DFT results

Within PBEsol+DMFT, cubic Co₈Mn₄VTa₃ (space group Pm3̄m) is found to have a max. long-lived d moment (PM state) of 3.408 Bohr magnetons and a largest unscreened (instantaneous) d-shell local moment of 3.593 Bohr magnetons.